Crystal & System & Theory & Remark & Result \\
\hline
HF-induced splitting of SiH2(GeH3)-GeH3 (SiGe model cluster) at its Si–Ge bond under aqueous conditions & no explicit water beyond the model, etchant concentration 1 mol·L⁻¹, direct mechanism, no adduct formed & B3LYP-D4/C-PCM & this method missed its lab check; ωB97M-V's barriers for Ge and SiGe are far above those from measured etch rates & free-energy increase ΔG at 25 °C between the two states identified by ωB97M-V as setting the barrier 180.4 kJ mol⁻¹ \\
amorphous mixed oxide of indium, gallium and zinc in the atomic proportions 10:1:1 & O atom (bonded to 2 In, 1 Ga and 1 Zn; 3.17 Å from the defect) at interstitial H (charge +1; as a hydroxyl; nearest metals Zn at 2.5 Å, In at 2.8 Å, In at 2.9 Å, In at 3.0 Å and In at 3.0 Å) & HSE06 on r2SCAN geometries & such values missed their lab check; a learned potential made the glass; the structure isn't a minimum in HSE06; includes a lasting rearrangement of the glass & ¹⁷O quadrupole coupling C_Q (eQV_zz/h) 2.86 MHz \\
[RuO2(C2H3O2)(OH)(H2O)] dissolved in water & trigonal bipyramidal, triplet, ligand bound by 1 carboxyl O; ligand, in any protonation state: acetate & ωB97M-V/SMD//B3LYP-D4 with no outer waters & - & net spin population (α − β) on Ru 0.89 \\
H-terminated Si(110) (one H per surface Si atom) & etch step (*Si)(*SiH)2Si• + BCl3(g) → (*Si)(*SiH)2SiCl + BCl2(g) (the dangling bond taking Cl from BCl3), supercell cross-section 1.25 nm² & rev-vdW-DF2//r2SCAN+rVV10 & r2SCAN+rVV10 missed its lab check on barriers; semilocal DFT tends to lower or remove radicals' barriers & reaction barrier measured from the adsorbed initial state 0.96 eV; TS energy relative to isolated reactants 0.64 eV; reverse barrier from the adsorbed products 0.04 eV; effective activation energy E_a,eff (largest rise from any state to any subsequent state, desorption included) 1.18 eV \\